First-principles data

platinum monosulfide (P42/m) | r2SCAN + spin-orbit coupling (remark: The undoped crystal's own electrons and holes change the coefficient by 10 μV/K or more up to 10¹⁹ per cm³ at 600 K and up to 10²⁰ at 900 K, and the second set's often at heavier doping and lower temperature too. Those values, of which some even have their sign reversed, hang on the gap, and on giving electrons and holes the same relaxation time. r2SCAN usually makes a gap too narrow. HSE06 gives these bands a gap of 1.19 eV) | n_i at room temperature 1.9e+16 per cm³ | n_i at 600 K 3.3e+18 per cm³ | n_i at 900 K 2.3e+19 per cm³
3R-CaSi2 (R-3m) | r2SCAN + spin-orbit coupling (remark: The undoped crystal's own electrons and holes change the coefficient by 10 μV/K or more up to 10²⁰ per cm³ at 300 K, up to 10²¹ at 600 K and up to 10²¹ at 900 K, and the second set's often at heavier doping and lower temperature too. Those values, of which some even have their sign reversed, hang on the overlap, and on giving electrons and holes the same relaxation time. r2SCAN can close a real gap) | n_i at room temperature 6.3e+20 per cm³ | n_i at 600 K 6.7e+20 per cm³ | n_i at 900 K 7.3e+20 per cm³